{"formula": "SrSnS3", "sg": "Pnma", "xc": "r2SCAN with independent particles and HSE06's gap, where absorption reaches 1 per μm", "remark": "by direct transitions alone, 0.38 eV above the indirect gap", "photon energy at which the absorption coefficient reaches 1 μm⁻¹ [eV]": 1.98}
{"formula": "PbS", "sg": "P63/mmc", "xc": "HSE", "HSE06 band gap [eV]": 0.33, "measured": "PbS (NaCl type, Fm-3m): band gap 0.42 eV"}
{"formula": "CaLaMg2", "sg": "Fm-3m", "xc": "GGA-PBEsol", "bulk resistivity at room temperature [μΩ-cm]": 39.2}
{"formula": "MgTe", "sg": "F-43m", "xc": "r²SCAN", "net magnetization [μB per atom]": 0.00}
{"formula": "Li2SnAs2", "sg": "Cmc21", "xc": "r²SCAN", "average volume per atom [A^3/atom]": 21.0}
{"formula": "LiMgIr2", "sg": "Imm2", "xc": "r²SCAN", "ρ_calc [g cm⁻³]": 12.31, "cohesive energy per atom [eV per atom]": 4.64, "density of states at the Fermi level [per eV per atom]": 0.63}
{"formula": "RbSnBr3", "sg": "Pnma", "xc": "r2SCAN+rVV10", "electron effective mass m* [m_e]": 0.37}
{"formula": "CaMgPH", "sg": "P4/nmm", "xc": "r²SCAN", "E_form [eV per atom]": -0.90}
{"formula": "KCuH3", "sg": "I4/mmm", "xc": "r²SCAN", "E_form [eV per atom]": -0.07}
{"formula": "CdI2-type HfS2", "case": "start: r²SCAN", "xc": "GW (G0W0 from r2SCAN)", "computed E_g [eV]": 2.19, "measured": "band gap 1.96 eV"}
{"formula": "BaSr3As2", "sg": "P-3m1", "xc": "a learned potential, on slabs that it relaxed and DFT didn't", "area-weighted surface energy of the Wulff shape (MLIP-relaxed slabs, no DFT relaxation) [J m⁻²]": 0.36, "percentage area of the dominant form in the equilibrium habit, from slabs optimised with a machine-learned interatomic potential and not DFT [%]": 33, "flatness of the equilibrium crystal shape from slabs relaxed with a machine-learning potential rather than DFT": 1.91, "elongation of the Wulff construction from slabs optimized with a machine learning interatomic potential but not with DFT": 1, "Wulff shape sphericity (MLIP-relaxed slabs, no DFT relaxation)": 0.83}
{"formula": "YScO3", "sg": "R3c", "xc": "r2SCAN with independent particles and HSE06's gap, at 589 nm", "589 nm refractive index": 2.00}
{"formula": "CuAlBr4", "sg": "P-42c", "xc": "r²SCAN", "remark": "without LO-TO splitting", "highest optical phonon frequency at Γ [cm⁻¹]": 407}
{"formula": "Ti2O3(C2O4)", "sg": "P-1", "xc": "r2SCAN+rVV10", "wavenumber of the softest optical phonon [cm⁻¹]": 131, "wavenumber of the highest vibrational mode at the Brillouin zone center with TO–LO splitting [cm⁻¹]": 1683, "total width of the hyperbolic bands [cm⁻¹]": 860, "lowest polar phonon frequency [cm⁻¹]": 131}
{"formula": "MgF2", "sg": "Pa-3", "xc": "r²SCAN", "ρ_calc [g cm⁻³]": 3.44, "formation energy with respect to competing phases [meV/atom]": 57, "cohesive energy per atom [eV per atom]": 4.93, "measured": "MgF2 (P42/mnm): cohesive energy 4.91 eV per atom (heats of formation); MgF2 (sellaite, rutile type, P42/mnm): density 3.177 g/cm³ (291 K, X-ray diffraction)"}
{"formula": "Au2Sn", "sg": "Pnma", "xc": "r²SCAN", "E_form [eV per atom]": -0.06}